GdCdAsO [P4/nmm], -2.4% biaxial strain in the (001) plane, other dimensions held; r2SCAN; highest spin moment of any atom 6.751 μ_B; strain energy 15.99 meV atom⁻¹; average in-plane stress (tensile positive) -5.656 GPa
ReTe2Cl12 [P-1], +2.4% uniaxial strain along [001], other dimensions held; r²SCAN+rVV10; highest spin moment of any atom 2.398 μ_B; strain energy 0.811 meV atom⁻¹; longitudinal stress in uniaxial tension (+) or compression (−) 0.597 GPa